Simulation summary

At the r2SCAN meta-GGA level, CaLa₁₇Sc₆O₃₆ [No. 1] shows an E_form of -3.65 eV per atom. At the r2SCAN meta-GGA level, double perovskite Sr₂ScTaO₆ [No. 14] shows a bulk elastic modulus of 165 GPa. According to DD-RSH-CAM with spin-orbit coupling, perovskite barium tin oxide has a calculated E_gap of 3.80 eV. When it is measured, the band gap is 3.0 eV (perovskite, approximate). At the r2SCAN meta-GGA level, the Ta₅Ga₃ (110) surface [No. 140] shows a WF of 4.39 eV. According to a search for surface states (r²SCAN), Be₂PN₃ [No. 36] (face: (1 0 0), atoms: as cut) has a calculated band gap at the surface of 4.37 eV. According to r²SCAN+rVV10, Cu16Cd7FeSn8Te16S16 [Fmm2] has a theoretical density of 5.60 g/cm^3, a decomposition energy (negative if stable) of 65 meV/atom, a crystal binding energy relative to isolated atoms of 3.41 eV per atom and a DOS(E_F) of 0.00 per eV per atom. According to rev-vdW-DF2, FeV₂Se₅ [No. 63] has a theoretical density of 5.82 g/cm^3, a decomposition energy (negative if stable) of 20 meV/atom and a DOS(E_F) of 0.34 per eV per atom. At the r²SCAN+rVV10 level, orthorhombic zinc silicon nitride (remark: no self-trapped carrier was found) shows a self-trapping energy of the hole polaron of 0.00 eV.